Computed values

compound & system & method & remark & result \\
\hline
AlCl₃F* → AlCl₂F* + Cl* on the Al-terminated D0₂₃ ZrAl₃(110) surface & - & harmonic transition-state theory on r2SCAN+rVV10//rev-vdW-DF2 & the same calculation in rev-vdW-DF2 missed its lab check on barriers; no saddle, as the path falls straight to the products & log10 of the forward rate coefficient in s⁻¹ at 200 °C 13.0; log10 of the forward rate coefficient in s⁻¹ at 300 °C 13.1; log10 of the forward rate coefficient in s⁻¹ at 400 °C 13.1; log₁₀(k_−1/s⁻¹), reverse step, per site with θ = 1 for each reacting adsorbate, T = 300 °C 8.5 \\
aqueous conversion of [La(H3SiO4)(OH)(H2O)6]⁺ (square antiprismatic, singlet, ligand bound by 1 O, protonated at O ×3) to [La(H3SiO4)(OH)(H2O)4]⁺ (octahedral, singlet, ligand bound by 1 O, protonated at O ×3) & balanced by liquid water; ligand, in any protonation state: silicate & r2SCAN-D4/SMD//B3LYP-D4 with no outer waters & not checked against measurements & standard Gibbs free energy change at 25 °C 25.8 kJ mol⁻¹ \\